Simulation summary

MoWO6 (P4/mmm, no. 123), at 7.5 GPa / DFT-LDA / DOS near E_F (about ±0.2 eV): 0.181 states/eV per atom
In2Au5Sb2 (P-3m1, no. 164) / DFT (r2SCAN) (remark: doubtful) / DOS near E_F (about ±0.2 eV): 0.385 states/eV per atom
ZrWS2Se2 (P3m1, no. 156) / SCAN / DOS near E_F (about ±0.2 eV): 0.292 states/eV per atom
NiAl2 (C2/m), -0.75% biaxial strain in the (100) plane / rSCAN / DOS near E_F (about ±0.2 eV): 0.387 states/eV per atom
Sn2V (P6422, no. 181), on the lattice of NbSn2 / DFT (PBEsol) / DOS near E_F (about ±0.2 eV): 0.709 states/eV per atom / spin polarization near the Fermi level: 24.49 % / maximum local spin moment: 0.675 Bohr magnetons
Cu4NiS5 (I-4, no. 82) / DFT (PBEsol) / DOS near E_F (about ±0.2 eV): 0.809 states/eV per atom
Nb7V2 (C2/m, no. 12), at 2 GPa / SG4 / DOS near E_F (about ±0.2 eV): 1.539 states/eV per atom
Ru4Ti3 (I4/mmm, no. 139), on the lattice of Ti3Cu4 / BEEF-vdW / DOS near E_F (about ±0.2 eV): 1.018 states/eV per atom
AgSbSn (R-3m, no. 166) / DFT-LDA (remark: doubtful) / DOS near E_F (about ±0.2 eV): 0.282 states/eV per atom
Pt2Te (P63/mmc, no. 194) / MS2 / DOS near E_F (about ±0.2 eV): 0.467 states/eV per atom
NiPt3MnFe (P4mm, no. 99), at 6 GPa / DFT-LDA (remark: not the ground state) / DOS near E_F (about ±0.2 eV): 1.306 states/eV per atom / spin polarization near the Fermi level: 23.72 % / maximum local spin moment: 2.608 Bohr magnetons / orbital contribution to the magnetic moment of the most magnetic element: 0.093 Bohr magnetons
FeB-type TiSi, +4.5% shear strain between [010] and [001] / hybrid DFT (HSE06) / DOS near E_F (about ±0.2 eV): 0.197 states/eV per atom / energy relative to the unstrained structure: 9.597 meV atom⁻¹ / shear stress σ_s: 4.654 GPa
L11 AgSbTe2 / sX-LDA / DOS near E_F (about ±0.2 eV): 0.155 states/eV per atom / average band velocity magnitude at E_F: 5.349 10⁵ m/s
Bi2SnZn (P4/mmm, no. 123) / LAK (remark: doubtful) / DOS near E_F (about ±0.2 eV): 0.501 states/eV per atom / average band velocity magnitude at E_F: 8.990 10⁵ m/s
Ga6AuCa (P4/mmm, no. 123), at 5 GPa / BEEF-vdW / DOS near E_F (about ±0.2 eV): 0.292 states/eV per atom
AlB2-type TiB2, +3.38% shear strain between [1-100] and [11-20] / hybrid DFT (HSE06) / DOS near E_F (about ±0.2 eV): 0.097 states/eV per atom / energy relative to the unstrained structure: 9.604 meV atom⁻¹ / shear stress σ_s: 10.90 GPa